Calculations on an O atom (bonded to 2 In and 2 Ga; 3.15 Å from the defect) at interstitial H (charge -1; as a hydroxyl; nearest metals Zn at 2.6 Å, In at 2.6 Å, In at 2.7 Å, Ga at 3.0 Å and In at 3.4 Å) in non-crystalline InGaZnO₄ formed by cooling at 270 kelvin per picosecond with HSE06 on r2SCAN geometries (remark: such values missed their lab check; a learned potential made the glass; metals trap two of the electrons, and in HSE06 such forms are almost never as stable as charge +1) yield a quadrupole coupling C_Q of ¹⁷O of 3.33 MHz. With RPBE//rev-vdW-DF2, we obtain for the reaction Al(CH3CH(CH2)CH3)I* → Al(CH3CH(CH2)CH3)* + I* on Al-terminated θ-CuAl2(001) an activation barrier from the adsorbed reactant of 0.24 eV. Calculations on a W_{Ga} center in zinc-blende GaP (charge -1) with r2SCAN meta-GGA yield an on-site force constant of W (in any direction) of 23.0 eV/Å². Calculations on the 8-formula-unit cell of α-PbO₂-phase TiO₂ containing 1 Ca and 2 Ta in place of Ti atoms (lowest arrangement found, stress-free) with GGA-PBEsol (remark: the same calculation in r2SCAN+rVV10 missed its lab check; functionals give different forms of the α-PbO2-type cell; these methods wrongly put other TiO2 phases below rutile; the α-PbO2-type cell's phonons weren't tested) yield an energy relative to the rutile phase of -41.4 meV per formula unit. Calculations on interstitial Ru in CaF2 (space group Fm-3m) (with the pure elements as reservoirs) with rev-vdW-DF2 with HSE06 band edges (remark: a lower state may be missing; not checked against measurements) yield a formation energy with Fermi level in mid gap of 6.18 eV and a most stable charge with Fermi level in mid gap of 1 e. With scalar-relativistic r2SCAN, we obtain for the F + Ar system (two neutral atoms in free space) (lowest electronic state found, classical scattering by the repulsive part of the potential, by centre-of-mass energy) (remark: not checked against measurements) a momentum-transfer cross section (at 100 eV) of 2.16 Å², a momentum-transfer cross section (at 300 eV) of 1.26 Å², a momentum-transfer cross section (at 1000 eV) of 0.576 Å² and a momentum-transfer cross section (at 3000 eV) of 0.228 Å². With r2SCAN meta-GGA, we obtain for S on Si's site next to interstitial O in diamond cubic Si (space group Fd-3m) (charge +2, Cs symmetry, local vibrational mode: the 2nd highest of 2, mainly a stretch of Si-O) a harmonic wavenumber of 640 cm-1, a harmonic wavenumber (64-site cell, one k-point) of 648 cm-1 and a harmonic wavenumber (¹⁸O in place of ¹⁶O at the defect's O) of 636 cm-1. Calculations on the band of the symmetric N-H stretch of hydrogen-bonded NH2 bonded to Hf and Si (one mode per cell) at the reacting site before the step N-HfCl3* + NH3 → N-HfCl2(NH2)* + HCl (earlier: HfCl4 binds at N-H and loses Cl as HCl) on β-Si₃N₄(0001) covered with NH₂ (6.0 nm⁻²) and NH (6.0 nm⁻²) (1.5 nm² cell) with r2SCAN+rVV10 (remark: not checked against measurements) yield an infrared intensity (per cell, field normal to the surface) of 11 km/mol. Calculations on the reaction Y* + F* + Ga(NMe2)3(g) → Y(NMe2)* + GaF(NMe2)2(g) at a top Y atom (originally bonded to 8 F) on (010)-oriented YF₃ surface (1.66 nm² cell) with r2SCAN+rVV10 (remark: not checked against measurements) yield a reaction energy of the ligand's uptake of 0.70 eV. With HSE06 hybrid DFT, we obtain for a vacancy of O next to interstitial H in alpha-quartz SiO2 (space group P3221) (charge 0, spin 1/2, about C1 symmetry, nucleus: O with 2 Si at 1.61 Å, 2.94 Å from the atom with the most spin) (remark: this charge is never the stable one) an isotropic ¹⁷O hyperfine coupling a of -59.3 MHz, an axial ¹⁷O hyperfine coupling b (A∥ = a + 2b) of -6.99 MHz, a quadrupole coupling eQVzz/h of ¹⁷O of -5.59 MHz, a field-gradient asymmetry η of 0.13, a net spin on the atom (in its Voronoi cell) of 0.080 electrons and a net s spin on the atom (in its PAW sphere) of 0.007 electrons. Calculations on the gas-phase dissociative electron attachment e⁻ + SnMe3(SiCl3) → SnMe2(SiCl3)⁻ + CH3 with r2SCAN-D4//ωB97X-D3(BJ) (remark: not checked against measurements) yield a thermochemical threshold energy at 0 K of 0.08 eV. With ωB97M(2)//PBE0-D3(BJ), we obtain for the gas-phase reaction GaH2(tBu) → GaH + isobutane (remark: not checked against measurements) a reaction enthalpy at 298 K of 34.4 kJ/mol. Calculations on the decomposition of surface-bound MoBr₂ to surface-bound MoBr and Br on Mo(110) with 23.2 coadsorbed B atoms per nm² (1.12 nm² cell) with harmonic transition-state theory on optB88-vdW//rev-vdW-DF2 (remark: the same calculation in rev-vdW-DF2 missed its lab check on clean surfaces' barriers; no saddle, as the path falls straight to the products) yield a log10 of the forward rate constant in s⁻¹ (200 °C) of 12.4, a log10 of the forward rate constant in s⁻¹ (300 °C) of 12.4, a log10 of the forward rate constant in s⁻¹ (400 °C) of 12.4 and a log10 of the backward rate constant in s⁻¹ (300 °C, per site at unit coverages) of 8.8. With r2SCAN meta-GGA, we obtain for decohesion at a (111) layer of cadmium atoms substituting for copper in cubic Cu (space group Fm-3m) (4.52 Cd per nm² or 1 per 4 primitive cells of the plane, neutral cell, cut between atomic planes 2.06 Å apart, with Cd in the crystal before cleaving) a Bader charge of Cd of 0.19 e, a shortest Cd-Cu distance of 2.527 Å and an expansion normal to the sheet of 0.22 Å. Calculations on the gas-phase dissociative ionization e⁻ + Ta(NtBu)F3 → Ta(NtBu)F2 + F⁺ + 2 e⁻ with PBE0-D3(BJ)//ωB97X-D3(BJ) (remark: not checked against measurements) yield a thermochemical threshold energy at 0 K of 23.80 eV. Calculations on an O atom (bonded to 1 In and 3 Ga at 1.87 to 2.16 Å) in amorphous In-Ga-Zn oxide (In:Ga:Zn = 1:2:1) (defect-free, quenched sample 1) with HSE06 on r2SCAN geometries (remark: such values missed their lab check; a learned potential made the glass) yield a quadrupole coupling C_Q of ¹⁷O of 2.79 MHz. With ωB97X-D3(BJ), we obtain for gaseous Pd(allyl)H (name: (allyl)hydridopalladium) a shortest Pd-C distance (center to ligand) of 2.025 Å, a longest Pd-C distance (center to ligand) of 2.339 Å, a Pd-H distance (center to ligand) of 1.582 Å and a H-Pd-allyl angle of 131 degrees. Calculations on the gas-phase dissociative electron attachment e⁻ + IrCl3(NH2) → IrCl3⁻ + NH2 with CCSD(T)//ωB97X-D3(BJ) (remark: not checked against measurements; a ground state's spin is unsure) yield a thermochemical threshold energy at 0 K of -0.80 eV. Calculations on the (Hᵢ + Fe_{Ga}) complex in α-GaN (charge +1, spin 5/2, about C3v symmetry, nucleus: N with 4 Ga at 2.01 to 2.08 Å and 1 Fe at 2.21 Å, 2.21 Å from the atom with the most spin) with HSE06 hybrid DFT yield an isotropic ¹⁴N hyperfine coupling a of 5.99 MHz, an axial ¹⁴N hyperfine coupling b (A∥ = a + 2b) of 0.95 MHz, a quadrupole coupling eQVzz/h of ¹⁴N of 0.71 MHz, a field-gradient asymmetry η of 0.00, a net spin on the atom (in its Voronoi cell) of 0.135 electrons and a net s spin on the atom (in its PAW sphere) of 0.011 electrons. With LAK ΔSCF on r2SCAN geometries, we obtain for a Zn atom (neighbours O at 1.92, 1.97 and 2.00 Å; H at 1.67 Å; nearest metal Zn at 2.97 Å; 1.67 Å from the defect) at an O vacancy holding one H (charge +1; as H on metal; the missing O was bonded to 4 Zn; nearest metals Zn at 1.7 Å, Zn at 2.1 Å, Zn at 2.8 Å, Zn at 3.2 Å and Zn at 3.6 Å) in a-GaZnO (Ga:Zn = 1:5) (remark: not checked against measurements; a learned potential made the glass; includes a lasting rearrangement of the glass; without the cell's charged background, about 0.2 eV higher per unit of positive charge) a core-level Zn 2p binding-energy shift (relative to its element's mean in the defect-free film) of 0.02 eV. With HSE06 ΔSCF on r2SCAN geometries, we obtain for an In atom (neighbours O at 2.10, 2.21, 2.25 and 2.32 Å; H at 1.75 Å; nearest metal Ga at 3.06 Å; 1.75 Å from the defect) at interstitial H (charge -1; as H on metal; nearest metals In at 1.7 Å, In at 2.1 Å, Zn at 2.9 Å, Ga at 3.0 Å and In at 3.1 Å) in amorphous mixed oxide of indium, gallium and zinc in the atomic proportions 4:2:3 (remark: not checked against measurements; a learned potential made the glass; usually not the lowest form at this charge; without the cell's charged background, about 0.2 eV higher per unit of positive charge) a core-level In 3d binding-energy shift (relative to its element's mean in the defect-free film) of -0.05 eV. With transition-state theory on r2SCAN+rVV10, we obtain for MoCl5 adsorbed on a full inhibitor layer of acetic acid (bound by AcOH + OH* → C2H3O2* + H2O; 6.7 per nm²), less one molecule per cell, on amorphous HfO₂ surface bearing 6.7 OH groups per nm² (1.19 nm² cell, gas at 10 Pa) (remark: not checked against measurements; one patch of a glass that a learned potential made; with estimated vibrations) a log10 of the equilibrium fractional coverage by the intact molecule, ignoring reactions (400 °C) of -4.3. Calculations on an isolated pair of neutral N and Ne atoms (lowest electronic state found, head-on collision, by centre-of-mass energy) with scalar-relativistic CCSD(T) (remark: not checked against measurements) yield a distance of closest approach (at 1 eV) of 1.877 Å, a distance of closest approach (at 3 eV) of 1.592 Å, a distance of closest approach (at 10 eV) of 1.120 Å, a distance of closest approach (at 30 eV) of 0.841 Å, a distance of closest approach (at 100 eV) of 0.614 Å and a distance of closest approach (at 300 eV) of 0.4365 Å. With HSE06 + Boltzmann transport with a constant relaxation time, we obtain for 6R-CaGe₂ (space group R-3m) (r2SCAN structure) (remark: the same calculation in r2SCAN missed its lab check on Hall coefficients for a constant mean free path; the mean Hall coefficient's sign depends on the scattering that is assumed) an ordinary weak-field Hall coefficient at 295 K (negative if electron-like) (field along a) of 49.9 ×10⁻¹⁰ m³/C, an ordinary weak-field Hall coefficient at 295 K (negative if electron-like) (field along c) of 6.92 ×10⁻¹⁰ m³/C and an ordinary weak-field Hall coefficient at 295 K (negative if electron-like) (averaged over directions) of 35.6 ×10⁻¹⁰ m³/C. With r2SCAN meta-GGA, we obtain for an O atom (bonded to 2 In and 1 Zn; to 3 In and 1 Zn without the defect; 3.67 Å from the defect) at interstitial H (charge -1; as a hydroxyl; nearest metals Zn at 2.5 Å, Zn at 2.6 Å, Ga at 2.7 Å, In at 2.8 Å and Ga at 3.0 Å) in amorphous mixed oxide of indium, gallium and zinc in the atomic proportions 2:1:1 (remark: such values missed their lab check; a learned potential made the glass; the structure isn't a minimum in HSE06; metals trap two of the electrons, and in HSE06 such forms are almost never as stable as charge +1; includes a lasting rearrangement of the glass) a quadrupole coupling C_Q of ¹⁷O of -2.45 MHz and a field-gradient asymmetry η of 0.79. Calculations on Al in place of one Ru atom in the top plane of the Al/Ru-terminated RuAl(110) surface with r2SCAN+rVV10 on rescaled rev-vdW-DF2 geometries (remark: the same calculation in rev-vdW-DF2 missed its lab check on pure metals; the slab may have a lower magnetic state) yield a substitution energy (Al taken from solid Al, Ru returned to solid Ru) of -1.06 eV and a segregation energy (from the like site 4.2 Å deep, negative if this site is favored) of -1.25 eV. Calculations on the 8-formula-unit BaTiO₃ perovskite supercell with 4 Zr substituted for Ti (one quasi-random cell, stress-free, space group Cc, pseudocubic axes a ≤ b ≤ c) with r2SCAN+rVV10 (remark: not checked against measurements; includes local shifts around the defects) yield a mean polar displacement of Ti along a of 0.077 Å, a mean polar displacement of Ti along b of 0.091 Å and a mean polar displacement of Ti along c of 0.091 Å. Calculations on the ligand exchange reaction [In(H₂O)₆]³⁺ + C₃H₃N₂⁻ → [In(C₃H₄N₂)(OH)(H₂O)₄]²⁺ + H₂O in water (ligand, in any protonation state: imidazole) with LC-ωPBE-D3(BJ)/SMD//B3LYP-D4 with no outer waters (remark: the same calculation in ωB97M-V/SMD missed its lab check; the method's mean absolute error on like measurements is 8.8 log units) yield a log10 of the binding constant at 25 °C of 26.2. With r2SCAN + transition-state theory with a kT/h prefactor, we obtain for a Si dangling bond (backed by three O) near the interface of SiO2 on Si0.75Ge0.25(001) strained to Si (3.6 Å into the amorphous SiO2 from interface 2, total charge 0, reaction: Si• + HCl → Si-Cl + H) (remark: one path at one site in one model; the released atom ends up bonded, not free; an end point may not be fully relaxed; more than one step, with one saddle converged; not checked against measurements) a log10 of the zero-point-corrected reverse rate per second (at 125 °C) of -8.6 and a log10 of the zero-point-corrected reverse rate per second (at 400 °C) of 0.4. Calculations on a surface Al atom (bonded to 3 O, and to O of the adsorbate; 0.4 Å above the adsorbate-free surface's top heavy atom) beside reacted CF3COOH (split into C2F3O2 (on Al) and H (on O)) on clean (0001) face of Al₂O₃ in the alpha phase (coverage 0.73 per nm²) with r2SCAN ΔSCF on r2SCAN+rVV10 geometries (remark: its lab check passed, but had no case like this; its calibration, in a metal, may not carry over; other products may be lower) yield a core-level Al 2p3/2 binding energy (from the vacuum level of the adsorbate-free surface, calibrated to one measured line) of 78.52 eV. With PBE0-D3(BJ), we obtain for gaseous WCl3(OiPr)3 a dipole moment of 3.16 D, a HOMO energy of -7.81 eV, a computed HOMO-LUMO gap of 4.59 eV, a zero-point energy of 787.9 kJ/mol, a standard entropy at 298 K of 671 J/(mol K) and a harmonic wavenumber of the strongest infrared band of 1024 cm-1. With DFT-LDA, we obtain for rutile TiO₂ with 1 Zn_Ti and 1 V_O per 8-f.u. cell (lowest arrangement found, stress-free, space group Cm, the ideal rutile cell's axes a ≤ b) (remark: not checked against measurements) a lattice constant a of 4.571 Å, a lattice constant b of 4.571 Å, a lattice constant c of 2.944 Å, a volume per formula unit of 30.74 Å³ and a largest deviation of a cell angle from 90° of 1.8 degrees.